{"compound": "HfSnS4", "system": "nanosheet", "method": "PBE", "formation energy from the elements [eV atom⁻¹]": -0.93}
{"compound": "WTiV2O8", "space_group": "Pm, monoclinic", "method": "RPBE", "remark": "doubtful: it includes the strain energy of another functional's geometry", "formation energy from the elements [eV atom⁻¹]": -2.22}
{"compound": "Mg2Sn3O5", "space_group": "R3m", "method": "PBEsol", "volume per atom [A^3/atom]": 15.2}
{"compound": "SrSnO3", "space_group": "Pm-3m, cubic", "system": "with the lattice vectors of BaSnO3", "method": "PBE", "modulus of rigidity (Hill average) [GPa]": 75.57, "Young's modulus E in the Hill approximation [GPa]": 183.6, "C11 [GPa]": 212.2, "C12 [GPa]": 54.71, "C44 [GPa]": 73.53}
{"compound": "AuGaO2", "space_group": "P6_3/mmc, hexagonal", "method": "PET-OMAD-S (machine-learned potential)", "volume per atom [A^3/atom]": 11.9}
{"compound": "SnWS4", "space_group": "Imma, orthorhombic", "method": "MACE-MPA-0 (machine-learned potential)", "modulus of rigidity (Hill average) [GPa]": 23.01, "Young's modulus E in the Hill approximation [GPa]": 56.99}
{"compound": "Pb2CaI6", "space_group": "P3m1, trigonal", "method": "LDA", "average electron effective mass [m_e]": 0.30}
{"compound": "Ba4Zr2SnPbO12", "space_group": "I4/mmm, tetragonal", "system": "under +2.25% shear between [110] and [001]", "method": "PBEsol", "calculated min. direct gap [eV]": 1.297}